DFT results

Formula; Space group; System; Method; Remark; Result
beta-Ga2O3; C2/m; Mg on Ga's site next to N on O's site, charge +3, spin 1/2, on the O site with 3 Ga at a mean 1.91 Å and the Ga site with 6 O at a mean 2.00 Å, about C1 symmetry; HSE06; -; "total spin population on the Ga atoms 0.03 electrons; total spin population on the Mg atoms 0.01 electrons; total spin population on the N atoms 0.64 electrons; total spin population on the O atoms 0.33 electrons"
HfZrO₄; Pc; vacancy-Ga pair (V_{O}–Ga_{Hf}), ferroelectric orthorhombic phase with alternating (001) planes of Hf and Zr, q = 0, S = 1/2, at the O site neighboring 2 Hf and 1 Zr at 2.11 Å on average, near-C1 symmetry; DD-PBE0 on HSE06 geometries; this charge is never the stable one; "total spin population on the Ga atoms 0.42 electrons; total spin population on the Hf atoms 0.07 electrons; total spin population on the O atoms 0.41 electrons; total spin population on the Zr atoms 0.10 electrons"